According to LDA, NbS (space group P-6m2) (+2.25% biaxial strain in the (0001) plane) has a density of states within about 0.2 eV of the Fermi level of 0.615 states/eV per atom, a mean Fermi velocity of 5.575 10⁵ m/s, an energy relative to the unstrained cell of 14.56 meV/atom and a mean in-plane stress, positive in tension of 7.068 GPa. According to LDA, MgMnCoPt intermetallic (space group No. 216) (in the MgMnRhPt lattice) has a density of states within about 0.2 eV of the Fermi level of 0.604 states/eV per atom, a mean Fermi velocity of 2.157 10⁵ m/s, a spin polarisation near the Fermi level of 23.28 % and a largest spin moment on one atom of 3.033 μB. According to PBEsol+SOC, LaCo₂GeSb (space group No. 129) has a density of states within about 0.2 eV of the Fermi level of 0.877 states/eV per atom, a largest spin moment on one atom of 0.695 μB and a largest orbital moment on one atom, in size of 0.062 μB. At the TPSS level, CaMnO2 (space group P4/mmm) (remark: not the ground state) shows a density of states within about 0.2 eV of the Fermi level of 0.296 states/eV per atom, a mean Fermi velocity of 3.046 10⁵ m/s, a spin polarisation near the Fermi level of -35.08 % and a largest spin moment on one atom of 3.190 μB.